Computed values

According to DFT (r2SCAN), wadeite-type HfRb2Si3O9 has a formation enthalpy of -3.09 eV/atom.
According to DFT (r2SCAN), HfFeAl intermetallic (No. 74) has a formation enthalpy of -0.39 eV/atom.
At the DFT (r2SCAN) level, CrMn2GaC (P4/mmm) shows a formation enthalpy of -0.13 eV/atom.
At the DFT (r2SCAN) level, Ni15PtZn4 intermetallic (No. 123) shows a formation enthalpy of -0.10 eV/atom.
At the DFT (r2SCAN) level, ZrBiSbO6 (No. 163) shows a formation enthalpy of -2.17 eV/atom.
At the DFT (r2SCAN) level, Sr3LaPd4 (P4/mmm) shows a formation enthalpy of -0.63 eV/atom.
At the DFT (r2SCAN) level, erbium manganese phosphide (Er2Mn12P7) (No. 174) shows a formation enthalpy of -0.77 eV/atom.
At the DFT (r2SCAN) level, MnRhPt14 intermetallic (No. 38) shows a formation enthalpy of -0.10 eV/atom.